Simulation summary

SG4 predicts that the (101̄1) surface of AuNi₂Sn₄ [R3̄m, no. 166] (7.2 Å film) has a computed band gap of 0.0 eV. HSEsol gives the (100) surface of ScGeTe [P4/nmm] (17.2 Å film) a computed band gap of 0.0 eV. optPBE-vdW predicts that Cd5HgS3Te2Se [Cm] has a computed band gap of 0.3 eV. HSE03 predicts that Hg₃STe₂ [Cmc2₁, no. 36] has a computed band gap of 0.0 eV. r2SCAN50 predicts that Al₄AsGaIn₃Sb₇ [Pm, no. 6] has a computed band gap of 2.8 eV. LDA gives Ag₃Ca₂In₂ [C2/m, no. 12] a computed band gap of 0.0 eV. HSE06 gives A15 niobium-germanium a computed band gap of 0.0 eV. Experimentally, it has a band gap of 0 eV (A15, a metal, no gap). HSE06 predicts that the (112̄0) surface of CdCl₆InRb [P312, no. 149] (13.3 Å film) has a computed band gap of 4.7 eV.